r2SCAN run on aluminum arsenide (AlAs), H(i)-V(As) associate, charge 0, C2v symmetry, local vibrational mode: the 4th highest of 7, mostly of atoms other than the defect's H, in a phonon gap (remark: the cell may be too small; may depend on the cell's size and k-points) finished: share of the mode's kinetic energy (on an Al 1.84 Å from the defect's H) = 0.20, share of the mode's kinetic energy (on a nearby Al, the higher in share of 2 such) = 0.20, share of the mode's kinetic energy (on a nearby Al, the lower in share of 2 such) = 0.14, share of the mode's kinetic energy (on an Al 1.83 Å from the defect's H) = 0.13, share of the mode's kinetic energy (on a nearby As, the higher in share of 2 such) = 0.05, share of the mode's kinetic energy (on a nearby As, the lower in share of 2 such) = 0.04
r2SCAN run on gallium arsenide (GaAs), N(As)-As(Ga) associate, charge 0, C3v symmetry, local vibrational mode: the 2nd highest of 2 (remark: may lie within the host's longitudinal optical band) finished: share of the mode's kinetic energy (on the defect's N) = 0.24, share of the mode's kinetic energy (on a Ga 1.92 Å from the defect's N, the highest in share of 3 such) = 0.16, share of the mode's kinetic energy (on a Ga 1.92 Å from the defect's N, the 2nd highest in share of 3 such) = 0.16, share of the mode's kinetic energy (on a Ga 1.92 Å from the defect's N, the 3rd highest in share of 3 such) = 0.16, share of the mode's kinetic energy (on a nearby As) = 0.03, angle of the motion from a ⟨111⟩ direction (for the defect's N) = 0 degrees
r2SCAN run on indium phosphide (InP), Si(In)-N(P) associate, charge +1, C3v symmetry, local vibrational mode: the 3rd highest of 6 (remark: may lie within the host's longitudinal optical band) finished: share of the mode's kinetic energy (on the defect's Si) = 0.29, share of the mode's kinetic energy (on a P 2.37 Å from the defect's Si, the highest in share of 3 such) = 0.17, share of the mode's kinetic energy (on a P 2.37 Å from the defect's Si, the 2nd highest in share of 3 such) = 0.15, share of the mode's kinetic energy (on a P 2.37 Å from the defect's Si, the 3rd highest in share of 3 such) = 0.14, share of the mode's kinetic energy (on the defect's N) = 0.13, angle of the motion from a ⟨111⟩ direction (for the defect's Si) = 1 degrees
r2SCAN run on monoclinic HfO2, La(Hf)-C(O) associate, charge 0, at a 4-fold site of O, C1 symmetry, local vibrational mode: the 2nd highest of 2, an asymmetric Hf-C-Hf stretch (remark: may lie within the host's longitudinal optical band) finished: share of the mode's kinetic energy (on the defect's C) = 0.67, share of the mode's kinetic energy (on a nearby O, the higher in share of 2 such) = 0.08, share of the mode's kinetic energy (on a nearby O, the lower in share of 2 such) = 0.07
r2SCAN run on magnesium oxide (MgO), H(i)-Sc(Mg) associate, charge 0, C3v symmetry, local vibrational mode: the 2nd highest of 2, 2-fold degenerate finished: share of the mode's kinetic energy (on the defect's H) = 0.96
r2SCAN run on zincblende ZnS, H(i)-V(Zn) associate, charge -1, C3v symmetry, local vibrational mode: the highest of 3, mainly a stretch of S-H finished: share of the mode's kinetic energy (on the defect's H) = 0.97, share of the mode's kinetic energy (on an S 1.36 Å from the defect's H) = 0.03, angle of the motion from a ⟨111⟩ direction (for the defect's H) = 0 degrees
r2SCAN run on Ge, O(i)-C(Ge) associate, at the measured lattice, charge 0, Cs symmetry, local vibrational mode: the highest of 5, an asymmetric Ge-O-Ge stretch finished: share of the mode's kinetic energy (on the defect's O) = 0.91, share of the mode's kinetic energy (on a Ge 1.76 Å from the defect's O) = 0.05, share of the mode's kinetic energy (on a Ge 1.79 Å from the defect's O) = 0.03, angle of the motion from a ⟨111⟩ direction (for the defect's O) = 4 degrees
r2SCAN run on 2H-MoS2 (space group P6_3/mmc), C(S)-C(S) associate, 2H polytype, at the measured lattice, charge -2, D3h symmetry, local vibrational mode: the 2nd highest of 4, shared by the defect's C and C, 2-fold degenerate finished: share of the mode's kinetic energy (on the other of the defect's two C) = 0.46, share of the mode's kinetic energy (on one of the defect's two C) = 0.44, share of the mode's kinetic energy (on a Mo 2.03 Å from the defect's C, the higher in share of 2 such) = 0.03, share of the mode's kinetic energy (on a Mo 2.03 Å from the defect's C, the lower in share of 2 such) = 0.03, share of the mode's kinetic energy (on a Mo 2.02 Å from the defect's C) = 0.03